a single In adatom on Al(110) / transition-state theory on r2SCAN+rVV10 (remark: this method missed its lab check on barriers) / rate constant k_hop(25 °C) per path, second easiest direction 2.1 s⁻¹ / rate constant k_hop(100 °C) per path, second easiest direction 520 s⁻¹ / rate constant k_hop(250 °C) per path, second easiest direction 280000 s⁻¹ / rate constant k_hop(400 °C) per path, second easiest direction 9.1e+06 s⁻¹
lone Mg ad-atom directly on AlN(101̄0), with no layer in between / transition-state theory on HSE06//r2SCAN+rVV10 with r2SCAN+rVV10's prefactor (remark: the same calculation in r2SCAN+rVV10 missed its lab check on barriers) / rate constant k_hop(25 °C) per path, second easiest direction 0.061 s⁻¹ / rate constant k_hop(100 °C) per path, second easiest direction 55 s⁻¹ / rate constant k_hop(250 °C) per path, second easiest direction 130000 s⁻¹ / rate constant k_hop(400 °C) per path, second easiest direction 9.9e+06 s⁻¹
single vanadium atom on the (110) face of copper / transition-state theory on r2SCAN+rVV10 (remark: this method missed its lab check on barriers; the adatom is metastable, as it's lower once it enters or rearranges the surface) / rate constant k_hop(25 °C) per path, second easiest direction 1.3e-10 s⁻¹ / rate constant k_hop(100 °C) per path, second easiest direction 4.4e-06 s⁻¹ / rate constant k_hop(250 °C) per path, second easiest direction 0.65 s⁻¹ / rate constant k_hop(400 °C) per path, second easiest direction 470 s⁻¹
Au_1 on Ir(110) / transition-state theory on RPBE with PBEsol's prefactor (remark: the same calculation in r2SCAN+rVV10 missed its lab check on barriers) / rate constant k_hop(25 °C) per path, second easiest direction 38 s⁻¹ / rate constant k_hop(100 °C) per path, second easiest direction 5600 s⁻¹ / rate constant k_hop(250 °C) per path, second easiest direction 1.7e+06 s⁻¹ / rate constant k_hop(400 °C) per path, second easiest direction 3.9e+07 s⁻¹
single Au adatom on a bare wurtzite ZnO (101̄0) slab / transition-state theory on rev-vdW-DF2 with r2SCAN+rVV10's prefactor (remark: the same calculation in r2SCAN+rVV10 missed its lab check on barriers) / rate constant k_hop(25 °C) per path, second easiest direction 8700 s⁻¹ / rate constant k_hop(100 °C) per path, second easiest direction 480000 s⁻¹ / rate constant k_hop(250 °C) per path, second easiest direction 4.6e+07 s⁻¹ / rate constant k_hop(400 °C) per path, second easiest direction 5.8e+08 s⁻¹